First-principles data

crystal & symmetry & method & result \\
\hline
Sc$_2$HfVO$_6$ & R3 & r2SCAN+U & O 2p orbital occupancy per atom 5.0; normalized first moment of the occupied O 2p projected density of states about the VBM -4.82 eV \\
La(CN$_2$)Cl & P2$_1$/m & r2SCAN meta-GGA & La 5d orbital occupancy per atom 1.2; normalized first moment of the occupied La 5d projected density of states about the VBM -3.26 eV; La 4f orbital occupancy per atom 0.2; normalized first moment of the occupied La 4f projected density of states about the VBM -1.97 eV; C 2p orbital occupancy per atom 1.9; normalized first moment of the occupied C 2p projected density of states about the VBM -4.52 eV \\
NaEu$_3$Ti$_4$O$_{12}$ & Pm & r2SCAN meta-GGA & Eu 5d orbital occupancy per atom 0.9; occupied Eu 5d band centre relative to E$_F$ -5.23 eV; Eu 4f orbital occupancy per atom 6.6; occupied Eu 4f band centre relative to E$_F$ -0.50 eV; Ti 3d orbital occupancy per atom 2.0; occupied Ti 3d band centre relative to E$_F$ -5.73 eV \\
Ca$_2$ZnSnO$_5$ & Cmc2$_1$ & r2SCAN meta-GGA & O 2p orbital occupancy per atom 5.2; normalized first moment of the occupied O 2p projected density of states about the VBM -2.05 eV \\
Pd$_6$AlSn$_2$ & P-62m & r2SCAN meta-GGA & Pd 4d orbital occupancy per atom 9.4; occupied Pd 4d band centre relative to E$_F$ -3.00 eV; Al 3p orbital occupancy per atom 2.0; occupied Al 3p band centre relative to E$_F$ -3.77 eV; Sn 5s orbital occupancy per atom 1.3; occupied Sn 5s band centre relative to E$_F$ -8.02 eV \\
Ca$_2$AgSbSe$_4$ & P2/m & r2SCAN+rVV10 & Ag 4d orbital occupancy per atom 9.9; normalized first moment of the occupied Ag 4d projected density of states about the VBM -2.86 eV; Sb 5s orbital occupancy per atom 2.0; normalized first moment of the occupied Sb 5s projected density of states about the VBM -8.49 eV; Sb 5p orbital occupancy per atom 2.3; Se 4p orbital occupancy per atom 5.0 \\
Tl2UZrO6 & Fm-3m & r2SCAN meta-GGA & Tl 6s orbital occupancy per atom 1.8; normalized first moment of the occupied Tl 6s projected density of states about the VBM -3.05 eV; Tl 6p orbital occupancy per atom 0.5; normalized first moment of the occupied Tl 6p projected density of states about the VBM -3.56 eV; U 6d orbital occupancy per atom 1.8; normalized first moment of the occupied U 6d projected density of states about the VBM -4.56 eV \\
Nb$_2$MoCo & P4/mmm & r2SCAN meta-GGA & Nb 4d orbital occupancy per atom 4.2; occupied Nb 4d band centre relative to E$_F$ -2.40 eV; Mo 4d orbital occupancy per atom 5.3; occupied Mo 4d band centre relative to E$_F$ -2.29 eV; Co 3d orbital occupancy per atom 7.7; occupied Co 3d band centre relative to E$_F$ -2.49 eV \\
PrPtSb & P6$_3$mc & r2SCAN meta-GGA & Sb 5p orbital occupancy per atom 3.6; occupied Sb 5p band centre relative to E$_F$ -3.50 eV \\
C30H32Cl2Cu2N6O2S2 & C2/m & r2SCAN+rVV10 & Cl 3p orbital occupancy per atom 5.7; normalized first moment of the occupied Cl 3p projected density of states about the VBM -3.51 eV \\
Bi3SbO7 & C2221 & r2SCAN meta-GGA & Bi 6s orbital occupancy per atom 1.8; normalized first moment of the occupied Bi 6s projected density of states about the VBM -8.46 eV; Bi 6p orbital occupancy per atom 1.3; normalized first moment of the occupied Bi 6p projected density of states about the VBM -4.10 eV; Sb 5s orbital occupancy per atom 0.7; normalized first moment of the occupied Sb 5s projected density of states about the VBM -8.82 eV \\
Y$_4$RhIr$_2$ & R-3m & r2SCAN meta-GGA & Y 4d orbital occupancy per atom 2.0; occupied Y 4d band centre relative to E$_F$ -2.33 eV; Rh 4d orbital occupancy per atom 8.4; occupied Rh 4d band centre relative to E$_F$ -2.27 eV; Ir 5d orbital occupancy per atom 8.1; occupied Ir 5d band centre relative to E$_F$ -2.55 eV \\
Ti$_5$Fe$_4$Cu & P4/mmm & r2SCAN meta-GGA & Ti 3d orbital occupancy per atom 2.9; occupied Ti 3d band centre relative to E$_F$ -2.10 eV; Fe 3d orbital occupancy per atom 6.9; occupied Fe 3d band centre relative to E$_F$ -1.91 eV; Cu 3d orbital occupancy per atom 9.6; occupied Cu 3d band centre relative to E$_F$ -3.53 eV \\
Sc5ZrAl3 & P63/mcm & r2SCAN meta-GGA & Sc 3d orbital occupancy per atom 1.8; occupied Sc 3d band centre relative to E$_F$ -1.33 eV; Zr 4d orbital occupancy per atom 3.1; occupied Zr 4d band centre relative to E$_F$ -1.34 eV; Al 3p orbital occupancy per atom 2.7; occupied Al 3p band centre relative to E$_F$ -1.86 eV \\
Ba$_2$Au$_4$In$_2$Al & I4/mmm & r2SCAN meta-GGA & In 5p orbital occupancy per atom 2.3; occupied In 5p band centre relative to E$_F$ -2.94 eV; Al 3p orbital occupancy per atom 2.7; occupied Al 3p band centre relative to E$_F$ -3.21 eV \\
La$_6$IrSn$_2$ & P-62m & r2SCAN meta-GGA & Sn 5s orbital occupancy per atom 1.4; occupied Sn 5s band centre relative to E$_F$ -6.95 eV; Sn 5p orbital occupancy per atom 2.9; occupied Sn 5p band centre relative to E$_F$ -1.60 eV \\
MgPd2In3 & Cmcm & r2SCAN meta-GGA & Pd 4d orbital occupancy per atom 9.4; occupied Pd 4d band centre relative to E$_F$ -3.46 eV; In 5s orbital occupancy per atom 1.1; occupied In 5s band centre relative to E$_F$ -5.88 eV; In 5p orbital occupancy per atom 2.1; occupied In 5p band centre relative to E$_F$ -3.12 eV \\
Sc$_2$HfPt$_9$ & P4/mmm & r2SCAN meta-GGA & Sc 3d orbital occupancy per atom 1.8; occupied Sc 3d band centre relative to E$_F$ -3.11 eV; Hf 5d orbital occupancy per atom 2.9; occupied Hf 5d band centre relative to E$_F$ -3.84 eV; Pt 5d orbital occupancy per atom 8.9; occupied Pt 5d band centre relative to E$_F$ -3.46 eV \\
NbRu$_6$In$_5$ & Cmmm & r2SCAN meta-GGA & In 5p orbital occupancy per atom 2.0; occupied In 5p band centre relative to E$_F$ -3.47 eV \\
Ti$_2$Pd$_3$In & P-3m1 & r2SCAN meta-GGA & Ti 3d orbital occupancy per atom 2.7; occupied Ti 3d band centre relative to E$_F$ -2.19 eV; Pd 4d orbital occupancy per atom 9.2; occupied Pd 4d band centre relative to E$_F$ -3.77 eV; In 5s orbital occupancy per atom 1.2; occupied In 5s band centre relative to E$_F$ -6.41 eV \\
AgInMo$_2$O$_8$ & P-3m1 & r2SCAN meta-GGA & Mo 4d orbital occupancy per atom 3.4; normalized first moment of the occupied Mo 4d projected density of states about the VBM -4.33 eV; O 2p orbital occupancy per atom 4.8; normalized first moment of the occupied O 2p projected density of states about the VBM -2.71 eV \\
C10H8N2O5 & Ima2 & r2SCAN+rVV10 & N 2p orbital occupancy per atom 3.6; normalized first moment of the occupied N 2p projected density of states about the VBM -6.89 eV \\
Mg$_3$TiO$_2$(BO$_3$)$_2$ & Pmc2$_1$ & r2SCAN meta-GGA & Ti 3d orbital occupancy per atom 1.9; normalized first moment of the occupied Ti 3d projected density of states about the VBM -3.74 eV; B 2p orbital occupancy per atom 1.0; normalized first moment of the occupied B 2p projected density of states about the VBM -4.60 eV; O 2p orbital occupancy per atom 5.1; normalized first moment of the occupied O 2p projected density of states about the VBM -2.95 eV \\
HfPdAs2 & P4/nmm & r2SCAN meta-GGA & Hf 5d orbital occupancy per atom 3.0; occupied Hf 5d band centre relative to E$_F$ -3.30 eV; Pd 4d orbital occupancy per atom 9.3; occupied Pd 4d band centre relative to E$_F$ -3.18 eV; As 4s orbital occupancy per atom 1.6; occupied As 4s band centre relative to E$_F$ -11.56 eV \\